AlOCl (Pmmn) / r2SCAN+rVV10 / field gradient Vzz (Al) -2.06 ×10²¹ V/m² / field gradient's asymmetry (Al) 0.33 / quadrupole coupling size (Al) 7.31 MHz / highest NQR line (Al) 2.15 MHz / field gradient Vzz (O) -1.76 ×10²¹ V/m² / field gradient's asymmetry (O) 0.92